DFT results

## Pb3ZnSSe3 in Amm2, No. 38, at 1 GPa
HSE06 results
computed band gap: 0.8 eV

## ordered GaP0.5As0.5 in P4/mmm, No. 123
PBEsol results
computed band gap: 0.0 eV
experiment: GaP0.5As0.5 (alloy, F-43m): band gap 2.05 eV

## PdSn in Pnma, No. 62, under uniaxial strain of +1.6% in the [010] direction
LAK results
computed band gap: 0.0 eV
experiment: unstrained PdSn (B31, Pnma): band gap 0 eV (a metal, no gap)

## SnGa4S7 in Pc, No. 7, (001) plane strained biaxially by +1%
HSE06 results
computed band gap: 3.2 eV
experiment: unstrained SnGa4S7 (monoclinic, Pc): band gap 3.1 eV

## LaAg3O4 in Pm-3n, No. 223
HSEsol results
computed band gap: 0.0 eV

## TiNb2Si2 in P4/mbm, No. 127
PBEsol results
computed band gap: 0.0 eV

## BaTl2MoWO8 in R3m, No. 160
HSE06 results
computed band gap: 5.1 eV

## W3Cr3C2N4 in P3m1, on the lattice of Nb3Cr3C2N4
MS-B86bl results
computed band gap: 0.0 eV